DFT results

According to harmonic transition-state theory on rev-vdW-DF2, the surface reaction Mo(OH)_ads → MoO_ads + H_ads on single-crystal Mo(111) (remark: this method missed its lab check on barriers) has a decadic logarithm of the forward rate coefficient in s⁻¹ at 200 °C of 4.0, a decadic logarithm of the forward rate coefficient in s⁻¹ at 300 °C of 5.6, a decadic logarithm of the forward rate coefficient in s⁻¹ at 400 °C of 6.7 and a log10 of the backward rate constant in site⁻¹ s⁻¹ at 300 °C and unit coverages of 0.4. At the r²SCAN on r²SCAN+rVV10 geometries level, reacted SiBr4 (split into Br3HOSi (with OH from the slab, with no bond to the surface) and Br (on Al)) on am-Al2O3 with a surface OH concentration of 7.2 per nm² (coverage 0.90 per nm²) (remark: one small patch, and a learned potential made the glass; the surface is metastable, as it has a lower form; other products may be lower) shows an adsorbate-induced VL shift vs. the surface before adsorption of 0.61 eV. According to DFT-PBEsol, N at an interstitial site in zircon-type hafnium silicate (in the lowest form on its migration path) (remark: a rival form or path lies close; not checked against measurements) has a relaxation volume (charge state -3, electron reservoir at the VBM) of 5.5 Å³ and a V_rel (q = -3, E_F = CBM) of -5.5 Å³. According to r²SCAN molecular dynamics, the recoil ejection of F from the surface of Si(100)(2×1) with Cl–Si–Si–Cl dimers after replacement of Cl by F to a coverage of 1.7 × 10¹⁴ atoms/cm² (kick along the outward normal to the F atom, which has 1 F-Si bond to the surface and lies 0.44 Å below the highest atom, 1.18 nm² cell at 0 K, one trajectory after a recoil of 6.889 eV) has a magnetization integrated over the atomic spheres of the F at 6.74 fs of 0.00 Bohr magnetons, a magnetization integrated over the atomic spheres of the F at 14.89 fs of 0.00 Bohr magnetons, a magnetization integrated over the atomic spheres of the F at 25.29 fs of 0.32 Bohr magnetons, a magnetization integrated over the atomic spheres of the F at 36.22 fs of 0.48 Bohr magnetons, a magnetization integrated over the atomic spheres of the F at 52.19 fs of 0.55 Bohr magnetons and a magnetization integrated over the atomic spheres of the F at 70.47 fs of 0.59 Bohr magnetons. At the PW6B95-D3(BJ)//ωB97X-D3(BJ) level, Al(CH3)3 + HCOOH → Al(HCOO)(CH3)2 + CH4 (gas-phase protonolysis) (remark: the same calculation in ωB97M-V missed its lab check on activation energies) shows an activation enthalpy ΔH‡ at 298 K for the singlet pathway from isolated reactants of -74.8 kJ mol⁻¹. At the r²SCAN+rVV10 level, a short-circuited metal-ferroelectric-metal capacitor of P4mm BaTiO3(001) with RuO2-terminated SrRuO3(001) as the metal (17 cation planes thick, ending in BaO, cubic perovskite SrRuO3 strained to fit the film, abrupt single-domain model, with La in place of all the outermost cations at its top interface, polarized away from the top interface, reached by spontaneous reversal from the opposite polarity, planes counted from the interface that the polarization points away from) (remark: not checked against measurements) shows an out-of-plane polar offset Δz(cation–anion) at cation plane 1 of -0.09 Å, an out-of-plane polar offset Δz(cation–anion) at cation plane 2 of 0.14 Å, an out-of-plane polar offset Δz(cation–anion) at cation plane 3 of 0.13 Å, an out-of-plane polar offset Δz(cation–anion) at cation plane 4 of 0.12 Å, an out-of-plane polar offset Δz(cation–anion) at cation plane 5 of 0.12 Å and an out-of-plane polar offset Δz(cation–anion) at cation plane 6 of 0.13 Å. According to DFT-r2SCAN, an O vacancy with added F near the interface of amorphous Al2O3 on amorphous InGaZnO4 (6.6 Å into the amorphous InGaZnO4 from interface 2) (remark: one site in one model; a lower structure may be missing; not checked against measurements) has an E_bind (> 0 if bound) relative to interstitial F 6.3 Å into amorphous InGaZnO4, E_F at VBM (a-InGaZnO4) of 0.53 eV and a binding energy (positive if bound) relative to interstitial F 6.3 Å into the amorphous InGaZnO4, Fermi level at mid-gap of amorphous InGaZnO4 of 1.31 eV. According to rev-vdW-DF2 with HSE06 band edges, interstitial Mg in Si2CN4 (Aea2) (with the pure elements as reservoirs) (remark: a lower state may be missing; not checked against measurements) has a ΔH_f (E_F = E_VBM + E_g/2) of 0.77 eV and a q minimizing the formation energy E_f(q) at E_F = E_g/2 above the VBM of 2 e. At the DFT (LDA) level, Ba-doped tetragonal (P42/nmc) ZrO2 with Ba on 6.25% of cation sites and compensating vacancies on 3.12% of O sites (clamped to the polar phase's (111) plane at +2% biaxial strain, in its own lowest orientation, one quasi-random Zr30Ba2O62 cell) (remark: not checked against measurements; the tetragonal cell is distorted, and is tetragonal only on average) shows a shortest axis of the pseudocubic unit cell of 5.108 Å, a median of the three pseudocubic lattice parameters of 5.129 Å and a longest pseudocubic lattice parameter of 5.180 Å. At the LC-ωPBE level, an N dangling bond (backed by three Al) near the interface of Al2O3 on Al0.25Ga0.75N(0001) (1.1 Å into the Al0.25Ga0.75N from interface 2, the N face, (000-1), of Al0.25Ga0.75N against Al2O3, total charge 0, reaction: N• + H2 → N-H + H) (remark: one path at one site in one model; the start was held apart, and is no minimum; the H2 is bound to the site; the released atom ends up bonded, not free; a doubtful saddle; no saddle lies above both ends; not checked against measurements) shows an E_a,fwd of 0.00 eV. At the DFT-HSE06 level, a Hf atom (bonded to 6 O at 2.00 to 2.20 Å; 1.9 Å into the amorphous HfO2 from the interface at the Ga face (0001) of GaN) in a stack of HfO2-covered GaN(0001) (remark: one small model of the interface) shows an IAO partial charge on Hf in the ground state of 1.56 e. At the r²SCAN on HSE06 geometries level, As on Si's site next to interstitial C in 4H-SiC (P63mc) (4H polytype, charge 0, spin 1/2, on the hexagonal site of Si, about Cs symmetry, nucleus: C with 1 C at 1.40 Å and 3 Si at 1.83 to 1.88 Å, 1.4 Å from the atom with the most spin) (remark: in a test radical the isotropic part was over 25% off the all-electron value) shows a ¹³C Fermi contact term a of 4.45 MHz and an anisotropic ¹³C HFC A_aniso (A∥ = A_iso + 2A_aniso) of 12.6 MHz.